* MoSi2C3 in Imm2, orthorhombic, (010)-oriented surface, 4.8 Å film: PBEsol mean distance to the nearest neighbour 1.821 Å, distance between the film's outermost nuclei 3.361 Å, shortest distance between two atoms 1.765 Å
* ZnCdTe2 in Pm, monoclinic: LDA computed band gap 0.7 eV
* CdCl2-type NiI2 in R-3m: PBEsol (remark: not the ground state) computed band gap 0.0 eV [observed: optical gap 1.25 eV (charge-transfer gap)]
* Hg3STe2 in P3m1, trigonal, (11-20)-oriented surface, 4.5 Å film: PBEsol mean distance to the nearest neighbour 2.614 Å, distance between the film's outermost nuclei 3.010 Å, shortest distance between two atoms 2.464 Å
* Cd3ZnSe4 in P-43m, cubic: Stillinger-Weber (force field) volume 26 Å³ per atom
* ZrTiS6 in Pm, monoclinic, freestanding sheet, 2 layers: PBE+D3(BJ) (remark: doubtful) ionization potential 5.8 eV
* alpha-GeTe in R3m, rhombohedral, (11-20)-oriented surface, 6.2 Å film: r2SCAN (remark: doubtful: it includes the strain energy of another functional's geometry) surface energy 0.4 J/m²
* CoNi2Si6 in P-3m1, trigonal, Co_Si (q = 0) (next to 4 Ni), 36-atom cell: PBE (remark: doubtful) density of states within about 0.4 eV of the Fermi level 0.331 states/eV per atom
* Eu3Sb5O12 in I-43m, neutral O interstitial, 40-atom cell: PBEsol net spin moment of the cell 36 μB, largest spin moment on one atom 6.013 μB
* CoGa2O4 in Fd-3m: PBEsol (remark: doubtful) computed widest gap near the Fermi level 0.876 eV [observed: band gap 3.55 eV (spinel)]
* CoSbO4 in Imma, orthorhombic, (110)-oriented surface, 8.4 Å film: vdW-DF electron affinity 5.4 eV
* vacancy-ordered double perovskite Cs2SnCl6, Sr_Cs, 1 in 8: SevenNet-0 (machine-learned potential) substitution energy -1.6 eV
* M'-YTaO4 in P2/c, monoclinic, (010)-oriented surface, 11.1 Å film: PET-OMAD-S (machine-learned potential) surface energy 0.7 J/m²
* TaNbC2 in C2/m, monoclinic, (010)-oriented surface, 4.7 Å film: r2SCAN density of states within about 0.2 eV of the Fermi level 0.550 states/eV per atom
* wurtzite BeSe in P63mc, hexagonal, (11-20)-oriented surface, 7.3 Å film: HSE03 electron affinity 2.8 eV
* NbHfTe4 in P-6m2: r²SCAN+rVV10 density of states within about 0.4 eV of the Fermi level 0.537 states/eV per atom
* GaBP2 in R3m, neutral Ga-on-P antisite (next to 3 B and 1 Ga), under +1.6% of biaxial strain in the (0001) plane ({111} on the underlying cubic axes), 28-atom cell, from the pure elements: LDA (remark: doubtful: it includes the strain energy of another functional's geometry) formation energy 1.6 eV
* Al3Ag in Pm-3m, cubic: PBE density 4.624 g/cm³, mean distance to the nearest neighbour 2.883 Å, lattice constant a 4.078 Å, mean distance from Ag to its 12 nearest neighbours 2.883 Å, mean distance from Al to its 12 nearest neighbours 2.883 Å
* MnNiP in P-62m, hexagonal, Cu_Ni, 16.7% Cu: PBEsol (remark: doubtful: the average over energy may be far from the value at the Fermi level itself, and can even change the other way) spin polarisation near the Fermi level -46.51 %
* Ru2B3 in P63/mmc, hexagonal: LDA density of states within about 0.4 eV of the Fermi level 0.213 states/eV per atom
* LiGaSe2 in R3m, rhombohedral, (11-20)-oriented surface, 8.1 Å film: LDA (remark: doubtful: it includes the strain energy of another functional's geometry) surface energy 0.3 J/m²
* In2CO in P3m1, trigonal, (11-20)-oriented surface, 5.5 Å film: PW91 density of states within about 0.2 eV of the Fermi level 0.356 states/eV per atom
* HfTiC2 in R-3m, rhombohedral: LDA density of states within about 0.4 eV of the Fermi level 0.158 states/eV per atom
* CdS in I-4m2, tetragonal, S_i (q = 0), under +2% of biaxial strain in the (001) plane, 32-atom cell, Cd-rich: PBE formation energy 2.7 eV
* Ge3Sn2SiN8 in Pm, monoclinic, v_Ge (q = 0) (site 3 of 3), 28-atom cell, from the pure elements: PBEsol formation energy 9.2 eV
* pyrite-type PdSe2, (001)-oriented surface, 9.5 Å film: LDA (remark: doubtful) density of states within about 0.2 eV of the Fermi level 0.446 states/eV per atom
* IrSn2 in Fm-3m, cubic, (110)-oriented surface, 4.5 Å film: PET-OMAD-S (machine-learned potential) surface energy 1.0 J/m²
* TiNiCu in I4mm, tetragonal, (110)-oriented surface, 8.9 Å film: PBEsol (remark: doubtful: it includes the strain energy of another functional's geometry) surface energy 2.0 J/m²
* InGa4 in P4/nbm, (100) surface, 8.6 Å film: PBE computed band gap 0.0 eV
* CrSeTe in P3m1, neutral Te vacancy, 27-atom cell, from the pure elements: rev-vdW-DF2 formation energy 1.5 eV
* Y2TaNbO8 in C2, monoclinic, Zr_Y (site 2 of 2), 1 in 4: PET-OMat-S (machine-learned potential) substitution energy 1.5 eV
* SiCO4 in C2221: MACE-MPA-0 (machine-learned potential) lowest optical phonon at the zone centre (negative if imaginary) 83.69 cm⁻¹